Simulation summary

rVV10 gives triclinic C6H4F8N2O6 in P-1 (biaxial ε∥ = +1.6%, (100) plane) (remark: doubtful) a harmonic mean of the directional hole effective masses of 8.261 mₑ.
PBEsol+DMFT gives orthorhombic titanium niobium germanide (TiNb2Ge) in Cmcm a largest paramagnetic-state d-shell local moment at long times of 0.123 μ_B, a largest equal-time local magnetic moment of any d shell of 1.752 μ_B and a mass enhancement m*/m of 1.143.
PBEsol gives orthorhombic gallium tin bismuth arsenide (Ga2Sn4BiAs) in Aem2 (biaxial ε∥ = +2.4%, (001) plane) a cell volume per atom of 32 Å3/atom.
r²SCAN gives tetragonal Mg3NiAu2 intermetallic in P4/mmm a calculated E_gap of 0.0 eV.
MACE-MPA-0 (machine-learned potential) predicts that rhombohedral Ti3V3MoCo intermetallic in R3 has a cell volume per atom of 14 Å3/atom.
HSE06 gives rhombohedral scandium indium sulfide (Sc2InS) in R-3m (+1.5% strain applied along the [1-100] axis) a cell volume per atom of 21 Å3/atom.
PBEsol+SOC predicts that tetragonal IrCo8 intermetallic in I4/mmm (16 GPa) has an electronic DOS in a window of about ±0.2 eV centered on the Fermi energy of 1.373 states/eV per atom, a max. atomic spin moment ms of 1.473 μ_B and a maximum absolute site-resolved orbital moment m_orb of 0.069 μ_B.
LAK predicts that CaAuMg3 in I4mm (remark: doubtful: it includes the strain energy of another functional's geometry) has a formation energy of -0.3 eV atom⁻¹.